First-principles data

| Compound | Space group | System | Method | Result | measured |
|---|---|---|---|---|---|
| NiMnF6 | R-3 | - | r2SCAN+U | density 4.12 g/cm³; energy above competing phases -75 meV/atom | - |
| CsBa₂Br₄Cl | I4/mcm, no. 140 | - | r2SCAN+rVV10 | density 4.47 g/cm³; energy above competing phases 44 meV/atom; cohesive energy 4.05 eV/atom | - |
| Cs3GaTe3 | P-62m | - | r2SCAN+rVV10 | density 4.22 g/cm³; cohesive energy 2.91 eV/atom | - |
| Tl₂CO₃ | R32, no. 155 | - | r2SCAN | density 6.08 g/cm³; energy above competing phases 25 meV/atom; cohesive energy 4.59 eV/atom | Tl2CO3 (monoclinic, C2/m): density = 7.11 g/cm³ (298 K) |
| KOsBr₅ | Cmmm, no. 65 | - | r2SCAN | density 3.93 g/cm³; cohesive energy 2.84 eV/atom; states at Fermi level 0.26 per eV per atom | - |
| Ti2AgZn | I4/mmm | no spin | r2SCAN | density 6.97 g/cm³; cohesive energy 3.45 eV/atom; states at Fermi level 1.17 per eV per atom | - |
| LuCu₃S₃ | C2/m, no. 12 | - | PBE | density 5.93 g/cm³; cohesive energy 4.21 eV/atom | LuCu3S3 (trigonal, P-3): density = 6.4 g/cm³ (X-ray density) |
| YNi₃ZnB | P6/mmm, no. 191 | - | r2SCAN | density 7.43 g/cm³; energy above competing phases -57 meV/atom; cohesive energy 4.82 eV/atom; states at Fermi level 0.37 per eV per atom | - |
| Cs₆AgSbTe | P6̄, no. 174 | - | r2SCAN+rVV10 | density 4.08 g/cm³; energy above competing phases 50 meV/atom; cohesive energy 2.09 eV/atom | - |
| BaHo₂ZnO₅ | I4/mcm, no. 140 | - | PBE | density 8.23 g/cm³; energy above competing phases 56 meV/atom | - |
| BaFe₅O₇ | P1, no. 1 | - | r2SCAN+U | density 5.21 g/cm³; energy above competing phases 59 meV/atom | - |
| La2O2Te | I4/mmm | no spin | r2SCAN | density 6.47 g/cm³; cohesive energy 6.47 eV/atom | - |
| UAuSi | Pnma | - | PBE | density 12.89 g/cm³; energy above competing phases 88 meV/atom; cohesive energy 4.89 eV/atom; states at Fermi level 2.02 per eV per atom | - |
| CuAs₄Br | P1̄, no. 2 | - | r2SCAN | density 4.84 g/cm³; energy above competing phases -25 meV/atom; cohesive energy 2.92 eV/atom | - |
| CuMnSeI | Cc, no. 9 | - | r2SCAN | density 5.09 g/cm³; energy above competing phases 85 meV/atom; cohesive energy 3.25 eV/atom | - |
| BiCmCl6 | P-3 | - | r2SCAN+D4 | density 5.57 g/cm³; energy above competing phases 9 meV/atom | - |
| MnHfO3 | R3c | - | r2SCAN | density 7.82 g/cm³; energy above competing phases 29 meV/atom; cohesive energy 6.64 eV/atom | - |
| Fe₃NiAs₂ | P4mm, no. 99 | - | r2SCAN | density 7.85 g/cm³; cohesive energy 4.14 eV/atom; states at Fermi level 0.40 per eV per atom | - |
| Ti3Co4Ge2Si | P3m1 | - | r2SCAN | density 6.88 g/cm³; cohesive energy 5.10 eV/atom | - |
| LuU₂O₆ | P1̄, no. 2 | - | r2SCAN | density 10.79 g/cm³; cohesive energy 7.32 eV/atom; states at Fermi level 0.19 per eV per atom | - |
| ZrCu | Cm, no. 8 | - | r2SCAN | density 7.40 g/cm³; energy above competing phases 21 meV/atom; cohesive energy 4.93 eV/atom; states at Fermi level 0.88 per eV per atom | ZrCu (amorphous): density = 7.3 g/cm³ (metallic glass) |
| HgMn₄Te₄ | I4/mmm, no. 139 | - | r2SCAN | density 5.51 g/cm³; cohesive energy 3.01 eV/atom | - |
| Ba₂CrWO₆ | I4/mmm, no. 139 | - | r2SCAN+U+rVV10 | density 7.40 g/cm³; energy above competing phases 54 meV/atom | - |
| PbCdIn2Te4 | C2 | - | r2SCAN+rVV10 | density 6.91 g/cm³; energy above competing phases 50 meV/atom; cohesive energy 2.89 eV/atom | - |
| KOs₂O₅F | I4₁md, no. 109 | - | r2SCAN+rVV10 | density 6.54 g/cm³; energy above competing phases 59 meV/atom; cohesive energy 5.17 eV/atom | - |
| Ca2NiSi2 | Cmcm | - | r2SCAN | density 3.05 g/cm³; energy above competing phases 63 meV/atom; cohesive energy 4.18 eV/atom; states at Fermi level 0.49 per eV per atom | - |
| L10 MnGa | - | - | r2SCAN | density 7.33 g/cm³; energy above competing phases -55 meV/atom; cohesive energy 3.27 eV/atom; states at Fermi level 0.33 per eV per atom | - |
| orthorhombic perovskite CaHfO₃ | - | - | r2SCAN | density 6.97 g/cm³; energy above competing phases -38 meV/atom; cohesive energy 7.05 eV/atom | - |
| CsCu₃ZrS₄ | C222₁, no. 20 | - | r2SCAN+rVV10 | density 4.65 g/cm³; energy above competing phases 111 meV/atom; cohesive energy 4.47 eV/atom | - |
| Ra₂MgMoO₆ | Fm3̄m, no. 225 | - | r2SCAN | density 7.97 g/cm³; cohesive energy 5.52 eV/atom | - |
| LuMgScSe4 | Imma | - | r2SCAN | density 5.14 g/cm³; cohesive energy 4.76 eV/atom | - |
| Mn₆CoZnC₂ | Fm3̄m, no. 225 | - | r2SCAN | density 6.49 g/cm³; cohesive energy 4.12 eV/atom; states at Fermi level 0.57 per eV per atom | - |